Computed values

Calculations on the Ta-O pair (Ta on Cu's site and interstitial O) in Cu (space group Fm-3m) (108-site supercell, 4.13 Å apart, sharing 1 host neighbour, O beside 6 Cu) with r²SCAN (remark: not checked against measurements) yield an E_b (positive if bound) of 0.065 eV.

Calculations on Ti on free-standing graphene with an N_4 divacancy (N substituting rim carbons) with RPBE on r2SCAN+rVV10 geometries (remark: the same calculation in r2SCAN+rVV10 missed its lab check) yield an E_ads at the most favorable site, referenced to the isolated atom, positive for binding of 7.42 eV, a relative energy of the permeation transition state (reference: isolated atom) of -6.85 eV, an energy relative to an adatom on the pristine sheet at its deepest site of -6.29 eV and a transition-state energy for passing through the sheet, relative to an adatom on the pristine sheet of -5.73 eV.

With r²SCAN, we obtain for the Ti-C pair (Ti on Al's site and interstitial C) in CuAl2 (space group I4/mcm) (θ phase structure, 96-site supercell) (remark: not checked against measurements; the interaction reaches far, so further shells and periodic images may matter) a binding energy E_b in the most energetically favorable arrangement identified (positive values indicate attraction) of 0.133 eV.

With rev-vdW-DF2 on r2SCAN+rVV10 geometries, we obtain for one cobalt atom on an unsupported 1H-phase WS₂ monolayer with one sulfur vacancy on the upper side (remark: the same calculation in r2SCAN+rVV10 missed its lab check) an E_ads at the most favorable site, referenced to the isolated atom, positive for binding of 3.88 eV, a relative energy of the permeation transition state (reference: isolated atom) of -0.08 eV, an energy relative to an adatom on the pristine sheet at its deepest site of -1.37 eV and a transition-state energy for passing through the sheet, relative to an adatom on the pristine sheet of 2.43 eV.

With RPBE on r2SCAN+rVV10 geometries, we obtain for one Pt atom on free-standing monolayer 1H-MoS₂ with O substituting both S atoms of one column (remark: the same calculation in r2SCAN+rVV10 missed its lab check; a site away from the opening is lower) an E_ads at the most favorable site, referenced to the isolated atom, positive for binding of 1.88 eV and an energy relative to an adatom on the pristine sheet at its deepest site of 0.26 eV.

Calculations on one In atom on free-standing pristine monolayer h-BN with r2SCAN+rVV10 (remark: this method missed its lab check) yield an E_ads at the most favorable site, referenced to the isolated atom, positive for binding of 0.32 eV, a relative energy of the permeation transition state (reference: isolated atom) of 8.69 eV, a relative energy of the deepest site (zero: In atom in its bulk) of 2.32 eV and a transition-state energy for passing through the sheet, relative to bulk In of 11.33 eV.

With HSE06+rVV10 on r2SCAN+rVV10 geometries, we obtain for one Mo atom on free-standing monolayer 1H-MoS2 with O in place of both S atoms of one column (remark: the same calculation in r2SCAN+rVV10 missed its lab check) an E_ads at the most favorable site, referenced to the isolated atom, positive for binding of 3.01 eV, a relative energy of the permeation transition state (reference: isolated atom) of 0.48 eV, an energy relative to an adatom on the pristine sheet at its deepest site of -1.80 eV and a transition-state energy for passing through the sheet, relative to an adatom on the pristine sheet of 1.69 eV.

Calculations on one Pt atom on free-standing monolayer 1H-NbS2 with two S vacancies, one in each face and as close as they can be with r2SCAN+rVV10 on rev-vdW-DF2 geometries (remark: this method missed its lab check; noisy, as this method makes the sheet falsely magnetic) yield an E_ads at the most favorable site, referenced to the isolated atom, positive for binding of 6.99 eV, a relative energy of the permeation transition state (reference: isolated atom) of -5.79 eV, an energy relative to an adatom on the pristine sheet at its deepest site of -3.06 eV and a transition-state energy for passing through the sheet, relative to an adatom on the pristine sheet of -1.85 eV.

With r²SCAN, we obtain for the Ru-H pair (Ru on Al's site and interstitial H) in Al (space group Fm-3m) (108-site supercell, 1.72 Å apart, sharing no host neighbours, H beside 3 Al) (remark: not checked against measurements) an E_b (positive if bound) of -0.047 eV.

Calculations on one In atom on free-standing graphene with a divacancy whose 4 rim atoms are alternately substituted by N and O with r2SCAN+rVV10 (remark: this method missed its lab check) yield an E_ads at the most favorable site, referenced to the isolated atom, positive for binding of 2.62 eV, a relative energy of the permeation transition state (reference: isolated atom) of -0.36 eV, a relative energy of the deepest site (zero: In atom in its bulk) of 0.03 eV, a transition-state energy for passing through the sheet, relative to bulk In of 2.29 eV, an energy relative to an adatom on the pristine sheet at its deepest site of -1.68 eV and a transition-state energy for passing through the sheet, relative to an adatom on the pristine sheet of 0.58 eV.

Calculations on one Y atom on free-standing graphene with a 21.8° tilt boundary of pentagons and heptagons with r2SCAN+rVV10 (remark: this method missed its lab check) yield an E_ads at the most favorable site, referenced to the isolated atom, positive for binding of 2.89 eV, a relative energy of the permeation transition state (reference: isolated atom) of 3.83 eV, a relative energy of the deepest site (zero: Y atom in its bulk) of 1.44 eV, a transition-state energy for passing through the sheet, relative to bulk Y of 8.17 eV, an energy relative to an adatom on the pristine sheet at its deepest site of -1.14 eV and a transition-state energy for passing through the sheet, relative to an adatom on the pristine sheet of 5.58 eV.

Calculations on single Sc atom on free-standing graphene with a C monovacancy with rev-vdW-DF2 on r2SCAN+rVV10 geometries (remark: the same calculation in r2SCAN+rVV10 missed its lab check) yield an E_ads at the most favorable site, referenced to the isolated atom, positive for binding of 6.54 eV, a relative energy of the permeation transition state (reference: isolated atom) of -2.23 eV, an energy relative to an adatom on the pristine sheet at its deepest site of -5.00 eV and a transition-state energy for passing through the sheet, relative to an adatom on the pristine sheet of -0.68 eV.

Calculations on Pd single atom on defective free-standing 1H-MoSe₂ monolayer with one missing Mo atom with r2SCAN+rVV10 (remark: this method missed its lab check) yield an E_ads at the most favorable site, referenced to the isolated atom, positive for binding of 6.58 eV, a relative energy of the permeation transition state (reference: isolated atom) of -6.51 eV, a relative energy of the deepest site (zero: Pd atom in its bulk) of -2.15 eV, a transition-state energy for passing through the sheet, relative to bulk Pd of -2.07 eV, an energy relative to an adatom on the pristine sheet at its deepest site of -4.10 eV and a transition-state energy for passing through the sheet, relative to an adatom on the pristine sheet of -4.02 eV.

With r2SCAN+rVV10, we obtain for a single Al atom on freestanding graphene with a four-atom vacancy (one C atom and its three neighbours missing) (remark: this method missed its lab check) an E_ads at the most favorable site, referenced to the isolated atom, positive for binding of 2.77 eV, a relative energy of the permeation transition state (reference: isolated atom) of -2.01 eV, a relative energy of the deepest site (zero: Al atom in its bulk) of 0.96 eV, a transition-state energy for passing through the sheet, relative to bulk Al of 1.72 eV, an energy relative to an adatom on the pristine sheet at its deepest site of -1.70 eV and a transition-state energy for passing through the sheet, relative to an adatom on the pristine sheet of -0.94 eV.

With r2SCAN+rVV10, we obtain for one Ti atom on free-standing monolayer h-BN with a four-atom hole (one N and its three neighbours) (remark: this method missed its lab check) an E_ads at the most favorable site, referenced to the isolated atom, positive for binding of 11.71 eV, a relative energy of the deepest site (zero: Ti atom in its bulk) of -6.84 eV and an energy relative to an adatom on the pristine sheet at its deepest site of -10.88 eV.

With rev-vdW-DF2 on r2SCAN+rVV10 geometries, we obtain for single Co atom on freestanding pristine monolayer 1T-ZrS₂ (remark: the same calculation in r2SCAN+rVV10 missed its lab check) an E_ads at the most favorable site, referenced to the isolated atom, positive for binding of 4.04 eV and a relative energy of the permeation transition state (reference: isolated atom) of -2.23 eV.

Calculations on one Rh atom on free-standing monolayer 1H-MoS2 with a vacancy of one Mo and all its six S neighbours with HSE06+rVV10 on r2SCAN+rVV10 geometries (remark: the same calculation in r2SCAN+rVV10 missed its lab check; includes a lasting relaxation of the sheet; the empty opening is metastable) yield an E_ads at the most favorable site, referenced to the isolated atom, positive for binding of 6.65 eV and an energy relative to an adatom on the pristine sheet at its deepest site of -4.01 eV.

With rev-vdW-DF2, we obtain for single Rh atom on freestanding 1H-phase NbS₂ monolayer with two S vacancies on opposite faces at nearest sites (remark: the same calculation in r2SCAN+rVV10 missed its lab check) an E_ads at the most favorable site, referenced to the isolated atom, positive for binding of 6.64 eV, a relative energy of the permeation transition state (reference: isolated atom) of -5.08 eV, a relative energy of the deepest site (zero: Rh atom in its bulk) of -0.53 eV, a transition-state energy for passing through the sheet, relative to bulk Rh of 1.03 eV, an energy relative to an adatom on the pristine sheet at its deepest site of -1.74 eV and a transition-state energy for passing through the sheet, relative to an adatom on the pristine sheet of -0.18 eV.

With rev-vdW-DF2 on r2SCAN+rVV10 geometries, we obtain for one nickel atom on an unsupported 1T-phase PtSe₂ monolayer with one selenium vacancy on the upper side (remark: the same calculation in r2SCAN+rVV10 missed its lab check) an E_ads at the most favorable site, referenced to the isolated atom, positive for binding of 4.67 eV and a relative energy of the permeation transition state (reference: isolated atom) of -3.40 eV.

With rev-vdW-DF2 on r2SCAN+rVV10 geometries, we obtain for single Al atom on freestanding pristine monolayer 1H-MoS₂ (remark: the same calculation in r2SCAN+rVV10 missed its lab check) an E_ads at the most favorable site, referenced to the isolated atom, positive for binding of 1.50 eV and a relative energy of the permeation transition state (reference: isolated atom) of 2.31 eV.

Calculations on one Zr atom on free-standing monolayer 1H-MoS2 with one S vacancy in the upper face with r2SCAN+rVV10 (remark: this method missed its lab check) yield an E_ads at the most favorable site, referenced to the isolated atom, positive for binding of 6.73 eV, a relative energy of the permeation transition state (reference: isolated atom) of -1.31 eV, a relative energy of the deepest site (zero: Zr atom in its bulk) of -0.77 eV, a transition-state energy for passing through the sheet, relative to bulk Zr of 4.65 eV, an energy relative to an adatom on the pristine sheet at its deepest site of -3.77 eV and a transition-state energy for passing through the sheet, relative to an adatom on the pristine sheet of 1.65 eV.

Calculations on one potassium atom on a suspended hexagonal BN single layer containing a double vacancy with r2SCAN+rVV10 (remark: this method missed its lab check) yield an E_ads at the most favorable site, referenced to the isolated atom, positive for binding of 3.82 eV, a relative energy of the permeation transition state (reference: isolated atom) of 1.03 eV, a relative energy of the deepest site (zero: K atom in its bulk) of -2.90 eV, a transition-state energy for passing through the sheet, relative to bulk K of 1.95 eV, an energy relative to an adatom on the pristine sheet at its deepest site of -3.62 eV and a transition-state energy for passing through the sheet, relative to an adatom on the pristine sheet of 1.22 eV.

Calculations on single Mo atom on freestanding pristine monolayer 1H-NbS₂ with rev-vdW-DF2 (remark: the same calculation in r2SCAN+rVV10 missed its lab check) yield an E_ads at the most favorable site, referenced to the isolated atom, positive for binding of 5.71 eV, a relative energy of the permeation transition state (reference: isolated atom) of -3.46 eV, a relative energy of the deepest site (zero: Mo atom in its bulk) of 1.06 eV and a transition-state energy for passing through the sheet, relative to bulk Mo of 3.30 eV.

With HSE06+rVV10 on r2SCAN+rVV10 geometries, we obtain for one Al atom adsorbed on 4% biaxially tensile-strained free-standing monolayer h-BN with a single B vacancy (remark: the same calculation in r2SCAN+rVV10 missed its lab check) an E_ads at the most favorable site, referenced to the isolated atom, positive for binding of 12.17 eV and an energy relative to an adatom on the pristine sheet at its deepest site of -11.78 eV.

With r2SCAN+rVV10, we obtain for one Ta adatom on free-standing monolayer h-BN with a four-atom hole (one N and its three neighbours) whose 6 rim atoms each carry one H (remark: this method missed its lab check; a lower state that displaces an atom of the sheet isn't counted) an E_ads at the most favorable site, referenced to the isolated atom, positive for binding of 1.08 eV, a relative energy of the deepest site (zero: Ta atom in its bulk) of 7.23 eV and an energy relative to an adatom on the pristine sheet at its deepest site of -0.27 eV.

With rev-vdW-DF2 on r2SCAN+rVV10 geometries, we obtain for single Ti atom on freestanding pristine monolayer 1T-PtS₂ (remark: the same calculation in r2SCAN+rVV10 missed its lab check) an E_ads at the most favorable site, referenced to the isolated atom, positive for binding of 6.50 eV.

With r2SCAN+rVV10, we obtain for one gallium atom on an unsupported 1T-phase TiS₂ monolayer with one sulfur vacancy on the upper side (remark: this method missed its lab check) an E_ads at the most favorable site, referenced to the isolated atom, positive for binding of 2.99 eV, a relative energy of the permeation transition state (reference: isolated atom) of -0.82 eV, a relative energy of the deepest site (zero: Ga atom in its bulk) of 0.04 eV, a transition-state energy for passing through the sheet, relative to bulk Ga of 2.21 eV, an energy relative to an adatom on the pristine sheet at its deepest site of 0.00 eV and a transition-state energy for passing through the sheet, relative to an adatom on the pristine sheet of 2.17 eV.

With RPBE on r2SCAN+rVV10 geometries, we obtain for one Mo adatom on freestanding intact graphene with the in-plane lattice expanded by 2% biaxially (remark: the same calculation in r2SCAN+rVV10 missed its lab check) an E_ads at the most favorable site, referenced to the isolated atom, positive for binding of -0.11 eV and a relative energy of the permeation transition state (reference: isolated atom) of 6.25 eV.

Calculations on one Hf atom on free-standing monolayer 1H-TaS2 with two S vacancies, one in each face and as close as they can be with rev-vdW-DF2 (remark: the same calculation in r2SCAN+rVV10 missed its lab check) yield an E_ads at the most favorable site, referenced to the isolated atom, positive for binding of 7.05 eV, a relative energy of the permeation transition state (reference: isolated atom) of -4.82 eV, a relative energy of the deepest site (zero: Hf atom in its bulk) of -0.57 eV, a transition-state energy for passing through the sheet, relative to bulk Hf of 1.66 eV, an energy relative to an adatom on the pristine sheet at its deepest site of 0.10 eV and a transition-state energy for passing through the sheet, relative to an adatom on the pristine sheet of 2.33 eV.

Calculations on a single W adatom on free-standing graphene containing a reconstructed V2(555-777) divacancy with RPBE on r2SCAN+rVV10 geometries (remark: the same calculation in r2SCAN+rVV10 missed its lab check) yield an E_ads at the most favorable site, referenced to the isolated atom, positive for binding of 2.12 eV, a relative energy of the permeation transition state (reference: isolated atom) of 0.55 eV, an energy relative to an adatom on the pristine sheet at its deepest site of -2.07 eV and a transition-state energy for passing through the sheet, relative to an adatom on the pristine sheet of 0.60 eV.

Calculations on one Cr atom on suspended single-layer 1H-WS₂ with one O substituting for S on the upper side with HSE06+rVV10 on r2SCAN+rVV10 geometries (remark: the same calculation in r2SCAN+rVV10 missed its lab check) yield an E_ads at the most favorable site, referenced to the isolated atom, positive for binding of 0.89 eV and an energy relative to an adatom on the pristine sheet at its deepest site of -0.06 eV.

Calculations on one Bi atom on free-standing monolayer h-BN with a 21.8° tilt boundary of pentagons and heptagons, with B-B bonds with rev-vdW-DF2 on r2SCAN+rVV10 geometries (remark: the same calculation in r2SCAN+rVV10 missed its lab check) yield an E_ads at the most favorable site, referenced to the isolated atom, positive for binding of 0.32 eV, a relative energy of the permeation transition state (reference: isolated atom) of 6.84 eV, an energy relative to an adatom on the pristine sheet at its deepest site of -0.14 eV and a transition-state energy for passing through the sheet, relative to an adatom on the pristine sheet of 7.02 eV.